Sr₄Ba₃O₇ [C2/m] by HSE -> calculated E_gap 4.07 eV
Nb₂Cu₃O₈ [P1̄] by r2SCAN+U -> volume per atom 11.5 Å^3/atom
BaAl₂O₇B₂ [R32] by r²SCAN -> net magnetization 0.00 μB per atom
PbNiTh [F4̄3m] by derived from the RPA on the volume (on r2SCAN's orbitals) -> RPA partial density of Th 5.34 g/cm3
TaBaO₃ [P6₃/mmc] by derived from r2SCAN and from the RPA on formation and cohesion (on r2SCAN's orbitals) -> RPA–DFT formation energy discrepancy 0.03 eV/atom
ZrPbO₄ [I4₁/a], (213) slab by r²SCAN -> surface energy 1.12 J/m2
ordered Mg₀.₅Cd₀.₅Se₀.₅S₀.₅ [P3m1] by HSE -> calculated min. direct gap 2.42 eV, calculated fundamental gap including spin–orbit effects 2.29 eV
CoAgF₆ [P1̄] by r2SCAN+U -> maximum local magnetic moment 0.90 μB, volume magnetization μ0M 0.24 T
Zn₂SrN₂ [P3̄m1] by r2SCANh -> E_f -0.43 eV/atom
PdNiMn₆N₂ [P4/mmm] by r²SCAN -> shear modulus 80 GPa, Young's modulus of elasticity 201 GPa
GeAsSe [C2/m], (100) surface by r2SCAN+rVV10 -> IP 4.97 eV
ZnIrZr [Cmcm] by r²SCAN -> E_f -0.81 eV/atom